optB88-vdW predicts that the (10-10) surface of La6AlSb2 [P-62m] (22.0 Å film) (remark: doubtful: it includes the strain energy of another functional's geometry) has a specific surface energy of 0.87 J/m².
DFT-HSE06 gives the (0 1 0) surface plane of Nb5TiC6 [C2/m, no. 12] (14.1 Å thick film) (remark: doubtful: it includes the strain energy of another functional's geometry) a specific surface energy of 3.44 J/m².
MACE-MPA-0 (machine-learned potential) predicts that the (1 1 0) surface plane of Mo3GeSi5 [Imm2, no. 44] (12.2 Å thick film) has a specific surface energy of 2.35 J/m².
DFT-PBEsol gives the (0 0 1) surface plane of InHBr [C2/m, no. 12] (8.9 Å thick film) a specific surface energy of 0.10 J/m².